clean Re(0001), ordered monolayer of the amine C12H27N (R-NH2 → RNH2*, R = dodecyl) by optB88-vdW on rev-vdW-DF2 geometries (remark: this kind of calculation missed its lab check) -> grafting density σ with minimum energy per molecule (σ = 3.81, 4.36 or 5.08) 3.81 molecules/nm²
zinc-blende gallium(III) phosphide (No. 216), Arᵢ migration, path: the lowest for long-range travel, charge 0 by HSE (remark: not checked against measurements) -> activation energy for migration 0.87 eV, ΔVm (> 0 if the migration barrier rises under compression) 3.1 Å^3, strain derivative of the migration barrier for biaxial strain in the (001) plane (tensile positive), minimum over orientations -25 meV/%, strain derivative of the migration barrier for biaxial strain in the (001) plane (tensile positive), maximum over orientations -17 meV/%, (∂Em/∂ε)_min over orientations, uniaxial stress along [110], tension positive -65 meV/%, maximum strain derivative of the migration barrier over orientations, uniaxial stress along [110] (tensile strain positive) 48 meV/%